First-principles data

Task: estimate the VASP (PBEsol with hybrid band edges) result for gallium-doped GeO2 with a dopant concentration of 10^16 cm⁻³, annealed at 1000 °C after growth at 1000 °C, an anion share of 1 and a hydrogen partial pressure of 10^0 bar (remark: hydrogen from H2 or its compound with the anion, whichever gives it the lower chemical potential).
Answer: acceptor ionization energy 0.178 eV

Task: estimate the VASP (PBEsol) result for cubic GaN doped with magnesium to a concentration of 10^16.3 cm⁻³ and annealed at 900 °C after growth at 1200 °C, anion share 1 and a hydrogen pressure of 10^−1 bar (remark: hydrogen from H2 or its compound with the anion, whichever gives it the lower chemical potential).
Answer: acceptor ionization energy 0.127 eV

Q: What does HSE (33% exact exchange) give for SnS, doped with 10^19 cm⁻³ Tl, grown at 500 °C with anion share 1?
A: The acceptor ionization energy is 0.00138 eV.

Q: What does HSE (33% exact exchange) with charged-cell correction give for ZnO grown at 1300 °C (anion share 1) with Li at a doping level of 10^18 cm⁻³?
A: The acceptor ionization energy is 0.499 eV.

Task: estimate the VASP (PBEsol) result for nitrogen-doped Cu2O with a dopant concentration of 10^20.7 cm⁻³, annealed at 600 °C after growth at 1100 °C, an anion share of 0.6 and a hydrogen partial pressure of 10^−2 bar (remark: hydrogen from H2 or its compound with the anion, whichever gives it the lower chemical potential).
Answer: acceptor ionization energy 0.145 eV and solute supersaturation Δμ 1.04 eV

Q: What does HSE06 with charged-cell correction give for the 4H polytype of SiC containing 10^19.6 Al dopant atoms/cm³ after 1800 °C growth in a 10^−1 bar hydrogen ambient with anion share 1 followed by annealing at 1200 °C (remark: hydrogen from H2 or its compound with the anion, whichever gives it the lower chemical potential)?
A: The acceptor ionization energy is 0.213 eV.

Q: What does HSE (25% exact exchange in Si, 33% in Ge) give for Ga-doped Ge with a doping level of 10^20.08 cm⁻³ and a growth temperature of 800 °C?
A: The acceptor ionization energy is 0.00983 eV.

Q: What does VASP (PBEsol with hybrid band edges) give for magnesium-doped GaN containing 25 mol% AlN, with a dopant concentration of 10^16 cm⁻³, after growth in 10^0 bar of hydrogen at 1050 °C and anion share 1 (remark: hydrogen from H2 or its compound with the anion, whichever gives it the lower chemical potential)?
A: The acceptor ionization energy is 0.702 eV.

Q: What does our DFT code (r²SCAN) give for CuScO2, doped with 10^20.63 cm⁻³ Mg, grown at 1100 °C with anion share 0.53 and copper share 1 and 10^−2 bar of hydrogen, annealed at 775 °C (remark: hydrogen from H2 or its compound with the anion, whichever gives it the lower chemical potential)?
A: The acceptor ionization energy is 0.256 eV.

Q: What does HSE06 defect energies give for GaSe grown at 900 °C (anion share 0.7) with Zn at a doping level of 10^18.5 cm⁻³?
A: The acceptor ionization energy is 0.270 eV.

Task: estimate the HSE (25% exact exchange in Si, 33% in Ge) result for silicon containing 10^19.65 Ga atoms/cm³ and 10^16 P atoms/cm³, heat-treated at 600 °C following growth in a 10^−4 bar hydrogen ambient at 1200 °C.
Answer: acceptor ionization energy 0.0513 eV